{"formula": "MnSn2F6", "sg": "C2/c, No. 15", "xc": "r²SCAN+U+rVV10 shifted to the HSE06 gap", "onset of direct absorption at 1 per μm [eV]": 5.00, "calculated onset above band gap [eV]": 0.40, "onset of direct absorption at 10 per μm [eV]": 5.44, "direct absorption at 589 nm [per μm]": 0.00, "efficiency of an ideal solar cell 0.5 μm thick by direct absorption [%]": 0.0}
{"formula": "Ho2CuGe4O12", "sg": "P-1, No. 2", "xc": "DFT (r2SCAN)", "electron density of states mass [m_e]": 7.2, "effective density of conduction states at 300 K [per cm³]": 4.9e+20, "distance to the next conduction band of its spin [eV]": 1.45, "distance to the conduction bottom of the other spin [eV]": 1.41, "hole mass [m_e]": 3.6, "hole density of states mass [m_e]": 4.0}
{"formula": "Ca2ZnPN", "sg": "P21/m, No. 11", "xc": "r²SCAN shifted to the HSE06 gap", "refractive index at 589 nm (at 4° from c)": 2.75, "refractive index at 589 nm (nearly perpendicular to the bc plane)": 2.98, "refractive index at 589 nm (along b)": 3.11}
{"formula": "NaRhF4", "sg": "P21/c, No. 14", "xc": "DFT (r2SCAN)", "calculated band gap [eV]": 1.41}
{"formula": "SrPt6Al12", "sg": "R-3m, No. 166", "xc": "DFT (r2SCAN)", "states at the Fermi level per eV per atom of its element (Sr 4d)": 0.099, "states at the Fermi level per eV per atom of its element (Pt 5d)": 0.059, "states at the Fermi level per eV per atom of its element (Al 3p)": 0.099}
{"formula": "Sr2LaGe6", "sg": "P6/mmm", "xc": "DFT (r2SCAN)", "quadrupole coupling size (La) [MHz]": 4.21, "highest NQR line (La) [MHz]": 0.902, "field gradient Vzz (Ge) [×10²¹ V/m²]": -7.98, "field gradient's asymmetry (Ge)": 0.03, "quadrupole coupling size (Ge) [MHz]": 37.8, "highest NQR line (Ge) [MHz]": 6.31}
{"formula": "NiGa2Se4", "sg": "P-3m1", "xc": "GW (G0W0 from r²SCAN)", "calculated least direct gap [eV]": 1.48, "quasiparticle weight at valence top": 0.72, "quasiparticle weight at conduction bottom": 0.78}
{"formula": "Cu3Nb2O8", "sg": "P-1", "xc": "DFT (r2SCAN)", "electron density of states mass [m_e]": 9.1, "effective density of conduction states at 300 K [per cm³]": 6.8e+20, "distance to the next conduction band of its spin [eV]": 0.00, "hole mass [m_e]": 6.7, "hole density of states mass [m_e]": 9.6, "effective density of valence states at 300 K [per cm³]": 7.5e+20}
{"formula": "Cs2LiCr(CN)6", "sg": "P21/c", "xc": "DFT (r2SCAN)", "Neel temperature [K]": 2.1, "mean field temperature [K]": 3.2, "Curie Weiss temperature [K]": -6.2, "magnon bandwidth [meV]": 0.81, "fastest magnon speed [km/s]": 0.66, "slowest magnon speed [km/s]": 0.27}
{"formula": "1H-CaAlSi", "xc": "DFT (r2SCAN)", "quadrupole coupling size (Al) [MHz]": 3.58, "highest NQR line (Al) [MHz]": 1.08, "field gradient Vzz (Si) [×10²¹ V/m²]": 0.22, "field gradient's asymmetry (Si)": 0.00}
{"formula": "HgCdSe2", "sg": "R3m, No. 160", "xc": "r²SCAN+rVV10", "elastic constant (C11) [GPa]": 77.1, "elastic constant (C12) [GPa]": 45.0, "elastic constant (C13) [GPa]": 39.7, "elastic constant (C33) [GPa]": 79.6, "elastic constant (C44) [GPa]": 11.5, "elastic constant (C14) [GPa]": -6.3}
{"formula": "YSc2MgCu4", "sg": "R-3m", "xc": "DFT (r2SCAN)", "unscreened plasma energy of free electrons [eV]": 3.76, "least unscreened plasma energy over polarisations [eV]": 3.64, "lowest plasmon [eV]": 12.80, "plasmonic quality −ε1/ε2 at 633 nm": 0.52, "sunlight absorbed by an opaque piece [%]": 37, "daylight through a 10 nm film [%]": 42}